Calculated properties

TaNb2W6Al3 (Immm) by PBEsol (remark: doubtful: the cell and its end members may not have kept one structure) => mixing enthalpy with respect to Fm-3m TaW2Al and Fm-3m NbW2Al -1.038 meV per atom
Ta2NbW6Al3 (Immm) by LDA (remark: doubtful: it includes the strain energy of another functional's geometry) => mixing enthalpy with respect to Fm-3m TaW2Al and Fm-3m NbW2Al -0.743 meV per atom